DFT results

With DFT-HSE06, we obtain for V_As near the Al2O3/In0.5Ga0.5As(110) interface (9.1 Å into the In0.5Ga0.5As from interface 2, the lower (110) face of In0.5Ga0.5As against Al2O3, site bonded to 2 Ga + 2 In) (remark: one site in one model; one charge is only metastable; this method missed its lab check; includes rebonding) a position of the vertical +2 → +1 level above the top of the valence band of In0.5Ga0.5As of 0.20 eV, a lattice relaxation energy following the vertical +2 → +1 transition of 0.74 eV and a configuration coordinate displacement ΔQ for the +2/+1 transition of 9.0 amu^½ Å.
With DFT-HSE06, we obtain for a P vacancy near the interface of pseudomorphic In0.5Ga0.5As on InP(001) (2.3 Å into the InP from interface 1, at a site bonded to 4 In) (remark: one site in one model; one charge is only metastable; this method missed its lab check) a position of the vertical +1 → 0 level above the top of the valence band of In0.5Ga0.5As of 1.10 eV, a lattice relaxation energy following the vertical +1 → 0 transition of 0.44 eV, a position of the vertical 0 → +1 level above the top of the valence band of In0.5Ga0.5As of 0.32 eV, a lattice relaxation energy following the vertical 0 → +1 transition of 0.34 eV and a configuration coordinate displacement ΔQ for the +1/0 transition of 8.9 amu^½ Å.